Computed values

Q: What does LAK on r2SCAN geometries give for a Zn atom (neighbours O at 1.93, 1.95 and 2.06 Å; H at 1.71 Å; nearest metal Zn at 2.97 Å; 1.71 Å from the defect) at an O vacancy holding one H (charge -1; as H on metal; the missing O was bonded to 1 In and 3 Zn; nearest metals Zn at 1.8 Å, Zn at 2.1 Å, In at 2.2 Å, Zn at 2.4 Å and Zn at 3.3 Å) in amorphous indium zinc oxide with an atomic In:Zn ratio of 1:1 (remark: such values missed their lab check; a learned potential made the glass; it may ionize in a larger cell; metals trap two of the electrons, and in HSE06 such forms are almost never as stable as charge +1)?
A: The ⁶⁷Zn quadrupolar coupling constant C_Q is -17.5 MHz and the electric-field-gradient (EFG) asymmetry η is 0.85.

Task: estimate the HSE06 on r2SCAN geometries result for a Zn atom (bonded to 4 O at 1.96 to 2.05 Å) in a-InGaZnO4 at a low density of 5.24 g/cm³ (pristine structure from quench run 8) (remark: such values missed their lab check; a learned potential made the glass; the sign means little, as η is near 1).
Answer: ⁶⁷Zn quadrupolar coupling constant C_Q -13.6 MHz